DFT results

compound & case & method & remark & transition level above valence band of amorphous InGaZnO4 (+2/+1) [eV] \\
\hline
near-interfacial V_O in an amorphous SiO$_{2}$/InGaZnO$_{4}$ bilayer, both layers amorphous & within non-crystalline InGaZnO$_{4}$, 3.1 Å from interface no. 2 & HSE06 & one site in one model; a metastable level; the glass itself may hold the carrier; a lower structure may be missing; this method missed its lab check & 2.44 \\
O vacancy with 2 added Cl atoms near the amorphous Al$_{2}$O$_{3}$/amorphous InGaZnO$_{4}$ interface & within non-crystalline InGaZnO$_{4}$, 0.2 Å from interface no. 1 & TASK & one site in one model; a metastable level in HSE06; the glass itself may hold the carrier; the same calculation in HSE06 missed its lab check & 0.67 \\